Calculated properties

- B2 BeRh: DFT (r2SCAN) scattering efficiency of the strongest Raman line above 50 cm⁻¹ 0.0 10⁻⁹ per cm and steradian, scattering efficiency of all the Raman lines above 50 cm⁻¹, longitudinal ones aside 0.0 10⁻⁹ per cm and steradian, highest vibration at Γ, without the longitudinal shift 427 cm⁻¹
- BiCdSrH in P4/nmm, no. 129: r2SCAN+rVV10 scattering efficiency of the strongest Raman line above 50 cm⁻¹ 9165.6 10⁻⁹ per cm and steradian, scattering efficiency of all the Raman lines above 50 cm⁻¹, longitudinal ones aside 18887.9 10⁻⁹ per cm and steradian, share of the strongest Raman line in the spectrum's area 49 %, highest vibration at Γ, without the longitudinal shift 771 cm⁻¹